crystal & system & method & remark & result \\
\hline
methylated amorphous SiO2 (a model of SiOCH), with 2.8 Si-CH3 and 1.4 OH per nm² & reaction OH* + FC6H4NH2 → C6H5FN* + H2O, 1.45 nm² cell, gas at 10 Pa & transition-state theory on ωB97M-V//r2SCAN+rVV10 & r2SCAN+rVV10 missed its lab check on sticking probabilities; one patch of a glass that a learned potential made; the slab may have a lower form; with estimated vibrations & log₁₀ of the net reaction rate per surface site (s⁻¹) at 150 °C, side reactions ignored -12.0; log₁₀ of the net reaction rate per surface site (s⁻¹) at 250 °C, side reactions ignored -10.1; log₁₀ of the net reaction rate per surface site (s⁻¹) at 350 °C, side reactions ignored -8.7; log₁₀ of the net reaction rate per surface site (s⁻¹) at 450 °C, side reactions ignored -7.7 \\
clean molybdenum (110) surface & reaction [C2H5O]* + HfCl4 → Cl* + [C2H5O]HfCl3 at a full inhibitor layer of ethanol (bound by EtOH → C2H5O* + ½ H2; 5.9 per nm²), surface cell area 1.54 nm², p = 10 Pa & transition-state theory on rev-vdW-DF2//r2SCAN+rVV10 & not checked against measurements; from a constrained structure, not a true saddle; the separated products may be too high; the top may be a constrained point on the way into the layer; with estimated vibrations & log₁₀ of the net reaction rate per surface site (s⁻¹) at 150 °C, side reactions ignored -8.5; log₁₀ of the net reaction rate per surface site (s⁻¹) at 250 °C, side reactions ignored -6.9; log₁₀ of the net reaction rate per surface site (s⁻¹) at 350 °C, side reactions ignored -5.8 \\
bare Pt(111) & reaction [C2H4O]H* + MoO2Cl2 → [C2H4O]MoO2Cl* + HCl at a full inhibitor layer of ethanol (bound by EtOH → C2H5O* + ½ H2; 4.2 per nm²), less one molecule per cell,, 1.67 nm² cell, gas at 10 Pa & transition-state theory on r2SCAN+rVV10 & not checked against measurements; a higher saddle may lie on the way; a lower path may exist; an unconfirmed saddle; with estimated vibrations & log₁₀ of the net reaction rate per surface site (s⁻¹) at 250 °C, side reactions ignored -1.0; log₁₀ of the net reaction rate per surface site (s⁻¹) at 400 °C, side reactions ignored -0.8; log₁₀ of the net reaction rate per surface site (s⁻¹) at 550 °C, side reactions ignored -0.6 \\
amorphous Al$_{2}$O$_{3}$ with 7.2 OH/nm² & reaction [C6H6N]* + HfCl4 → Cl* + [C6H6N]HfCl3 at a full inhibitor layer of aniline (bound by aniline + OH* → C6H6N* + H2O; 4.5 per nm²), surface cell area 1.11 nm², p = 10 Pa & transition-state theory on r2SCAN+rVV10 & not checked against measurements; from a constrained structure, not a true saddle; one patch of a glass that a learned potential made; the constraint may raise the top; the slab has a lower form; the true top may be higher; with estimated vibrations & log₁₀ of the net reaction rate per surface site (s⁻¹) at 150 °C, side reactions ignored -22.5; log₁₀ of the net reaction rate per surface site (s⁻¹) at 250 °C, side reactions ignored -18.2; log₁₀ of the net reaction rate per surface site (s⁻¹) at 350 °C, side reactions ignored -15.3 \\
bare Cu(111) & reaction Ru(EtCp)2 → Ru(EtCp)* + EtCp* (Ru(EtCp)2 = bis(ethylcyclopentadienyl)ruthenium) at a full inhibitor layer of aniline (bound by aniline → C6H6N* + ½ H2; 5.4 per nm²), less one molecule per cell,, 1.48 nm² cell, gas at 10 Pa & transition-state theory on rev-vdW-DF2//r2SCAN+rVV10 & not checked against measurements; a surface atom is drawn up, over an unknown barrier; from a constrained structure, not a true saddle; the final products' energy is unknown; the top may be a constrained point on the way into the layer; with estimated vibrations & log₁₀ of the net reaction rate per surface site (s⁻¹) at 150 °C, side reactions ignored -58.1; log₁₀ of the net reaction rate per surface site (s⁻¹) at 250 °C, side reactions ignored -47.1; log₁₀ of the net reaction rate per surface site (s⁻¹) at 350 °C, side reactions ignored -39.6 \\
amorphous HfO$_{2}$ with 6.7 OH/nm² & reaction SiMe3Cl → SiMe3* + Cl* (SiMe3Cl = chlorotrimethylsilane), surface cell area 1.19 nm², p = 10 Pa & transition-state theory on ωB97M-V//r2SCAN+rVV10 & r2SCAN+rVV10 missed its lab check on sticking probabilities; a lower path may exist; one patch of a glass that a learned potential made; the product can fall back, so it assumes a further step that takes 1 s; with estimated vibrations & log₁₀ of the net reaction rate per surface site (s⁻¹) at 150 °C, side reactions ignored -2.1; log₁₀ of the net reaction rate per surface site (s⁻¹) at 250 °C, side reactions ignored -1.9; log₁₀ of the net reaction rate per surface site (s⁻¹) at 350 °C, side reactions ignored -1.8; log₁₀ of the net reaction rate per surface site (s⁻¹) at 450 °C, side reactions ignored -2.8 \\
β-Si$_{3}$N$_{4}$(0001) with surface group densities of 6.0 nm⁻² (OH) and 6.0 nm⁻² (NH) & reaction N-H* + HfCl4 → N-HfCl3* + HCl, surface cell area 1.50 nm², p = 10 Pa & transition-state theory on ωB97M-V//r2SCAN+rVV10 & r2SCAN+rVV10 missed its lab check on sticking probabilities; a higher saddle may lie on the way; a lower path may exist; includes a surface proton's move; other bonds change too; the slab has a lower form; with estimated vibrations & log₁₀ of the net reaction rate per surface site (s⁻¹) at 150 °C, side reactions ignored -18.3; log₁₀ of the net reaction rate per surface site (s⁻¹) at 250 °C, side reactions ignored -12.5; log₁₀ of the net reaction rate per surface site (s⁻¹) at 350 °C, side reactions ignored -9.3; log₁₀ of the net reaction rate per surface site (s⁻¹) at 450 °C, side reactions ignored -8.0 \\
clean ruthenium (0001) surface & reaction [CHO2]* + Hf(NMe2)4 → NMe2* + [CHO2]Hf(NMe2)3* (Hf(NMe2)4 = tetrakis(dimethylamido)hafnium) at a full inhibitor layer of HCOOH (bound by HCOOH → CHO2* + ½ H2; 7.6 per nm²), surface cell area 1.57 nm², p = 10 Pa & transition-state theory on rev-vdW-DF2//r2SCAN+rVV10 & not checked against measurements; an inhibitor lifts off the surface, over an unknown barrier; includes a rearrangement of the surface; with estimated vibrations & log₁₀ of the net reaction rate per surface site (s⁻¹) at 150 °C, side reactions ignored -24.0; log₁₀ of the net reaction rate per surface site (s⁻¹) at 250 °C, side reactions ignored -20.7; log₁₀ of the net reaction rate per surface site (s⁻¹) at 350 °C, side reactions ignored -18.4 \\